When ordered Cd₀.₅Zn₀.₅S [P3m1] (biaxial ε_∥ = -1%, (0001) plane) is calculated with r2SCAN, the unit cell dimension a is 3.925 Å, the unit-cell edge length c is 6.631 Å, the density ρ is 4.540 g/cc, the average distance from each atom to its closest neighbor is 2.379 Å, the minimum first-shell distance around Zn is 2.318 Å and the maximum first-shell bond length around zinc is 2.382 Å.

We ran HSE06 on AlZn3 [R-3m] (+3% biaxial strain in the (0001) plane, other dimensions held) (remark: doubtful: it relaxed to a cell whose proportions differ from the given one's by over 8%) and found that its lowest optical phonon frequency at Γ (imaginary shown as negative) is 60.23 cm-1.

We ran LDA on CaYPd4Zn2 [P-6m2] and found that its DOS near E_F (about ±0.2 eV) is 0.408 states/eV per atom.

When Sr₄SbBiO [I4mm] is calculated with DD-r2SCANH, the calculated band gap E_g is 1.95 eV.

We ran r2SCAN on AgCdBi [C2/m] and found that its density ρ is 9.337 g/cc, its average distance from each atom to its closest neighbor is 2.923 Å, its unit cell dimension a is 8.679 Å, its unit cell dimension b is 4.859 Å, its unit-cell edge length c is 8.151 Å and its lattice parameter β (conventional cell) is 117.3 °.

We ran r2SCAN on CsHTe [P2₁/m] and found that its density ρ is 3.589 g/cc, its average distance from each atom to its closest neighbor is 2.263 Å, its unit cell dimension a is 5.207 Å, its unit cell dimension b is 6.018 Å, its unit-cell edge length c is 7.957 Å and its lattice parameter β (conventional cell) is 103.9 °.

We ran PBEsol on ZnCd₄S₄Se [R3m] and found that its bulk modulus B_0 is 62 GPa.

We ran r2SCAN on In₃Al₂GaP₅Bi [Cm] and found that its enthalpy of formation is -0.36 eV per atom.

When Ca₂Zn₃ intermetallic [P3̄m1] is calculated with r2SCAN, the e-ph resistivity at room temperature (I ∥ ab) is 14.02 μΩ cm, the phonon contribution to the c-axis resistivity at room temperature is 23.24 μΩ cm, the electron-phonon coupling constant λ is 0.366 and the electron mean free path at room temperature is 9.393 nm.

When TiSi3C4 [P3m1] (at 7.5 GPa) is calculated with PBEsol, the lowest optical phonon frequency at Γ (imaginary shown as negative) is 98.70 cm-1, the mean κ_lat (T = 300 K) is 130.9 W/(m K), the basal-plane (⊥ c) lattice thermal conductivity at room temperature is 172.7 W/(m K), the κ_ph ∥ c at room temperature is 47.21 W/(m K) and the isotopically pure lattice thermal conductivity κ_pure at room temperature, averaged over x, y and z is 148.7 W/(m K).

When Pt₇Ag intermetallic [Fm3̄m] is calculated with WC, the volume per atom is 15.2 A^3/atom.

When Y₁₀ZnIn intermetallic [I4/mmm] is calculated with LDA, the calculated band gap E_g is 0.00 eV.